Computed values

(101) surface of α-cristobalite SiO2 with a single-silanol density of 4.9 nm⁻², N atom (in C8H21HfN2O; bonded to 2 C and Hf; one of 2 alike) of the adsorbed product of the step O-Hf(NEt2)3* + H2O → O-Hf(NEt2)2(OH)* + HNEt2 (earlier: Hf(NEt2)4 binds at O-H and loses NEt2 as HNEt2), coverage 0.61 per nm² by PBEsol ΔSCF on r2SCAN+rVV10 geometries (remark: not checked against measurements; the product may have lower forms) => N 1s binding energy shift with respect to N bonded to 2 C and Hf in gas-phase tetrakis(diethylamido)hafnium 0.02 eV